crystal, symmetry, theory, calculated band gap [eV]
NiAu2As2, P2/m, r2SCAN+rVV10, 0.00
TcCCl7, P-1, r2SCAN+rVV10, 0.00